DFT results

tetragonal Cs2MoOI5 in I4mm was studied in PBEsol (remark: not the ground state), where its electron effective mass m* equals 0.83 m0. Within PBEsol, NiPd5 in Cmmm is found to have a magnetic moment per atom of 0.37 μB per atom. Within MACE-MPA-0 (machine-learned potential), triclinic Al2GaSbAs2 in P1 is found to have a heat of formation of -0.33 eV per atom. Within optB88-vdW, tetragonal LiCa2NTe in P4/mmm is found to have a minimum optical phonon frequency ω_min at the Γ point (imaginary modes negative) of 114.3 cm⁻¹. Rb2ScCl5 in P4/mmm (on the lattice of Cs2ScCl5) was studied in WC, where its theoretical E_g equals 3.39 eV. Within r²SCAN, tetragonal CsRbNa2Se2 in P4mm is found to have an average volume per atom of 32.5 A^3/atom. Within r²SCAN, tetragonal Hf2Au3Rh in P4mm is found to have an average volume per atom of 17.8 A^3/atom. Within r²SCAN, cubic Sc6TaSbO2 in Fm-3m (with the lattice vectors of Sc6TaNbO2) is found to have a minimum optical phonon frequency ω_min at the Γ point (imaginary modes negative) of 72.95 cm⁻¹. Within r²SCAN, Ca2LaS3 in P-3m1 is found to have a unit-cell edge length a of 4.053 Å, a unit cell dimension c of 10.08 Å, a volumetric mass density of 3.651 g/cm³ and an avg. NN distance r_NN of 2.865 Å. cubic MgZr3As in Pm-3m was studied in LDA, where its K_0 equals 97 GPa. orthorhombic Zr3MoPd2Si3 in Amm2 was studied in PBEsol, where its Debye temperature Θ_D from the average sound velocity equals 424.9 K. hexagonal Ca2AuCuP2 in P-6m2 (biaxially strained by -1% in the (10-10) plane) was studied in v2-sregTM, where its N(E) within ~0.2 eV of E_F equals 0.200 states/eV per atom. Within HSE06, rhombohedral Pt2Co3 in R-3m is found to have a magnetic moment per atom of 1.37 μB per atom. Within rMS-RPBEl, monoclinic Mg4STe3 in Cm (biaxially strained by -1% in the (001) plane) is found to have a theoretical E_g of 2.46 eV. BaSr2CaTe4 in Cmmm was studied in DD-RSH-CAM+SOC, where its theoretical E_g equals 2.41 eV. Within r²SCAN+D3(BJ), monoclinic BaSb2O6 in C2/m is found to have a relative permittivity ε_r (electronic contribution, averaged over directions) of 3.403 and a static refractive index n(0) averaged over directions of 1.845.